Task: estimate the mBEEF result for neutral antisite phosphorus on the antimony sublattice in ordered InP0.6Sb0.4 (C2) (40-atom simulation cell, with respect to the elemental phases) (remark: doubtful: it includes the strain energy of another functional's geometry).
Answer: ΔEf -0.16 eV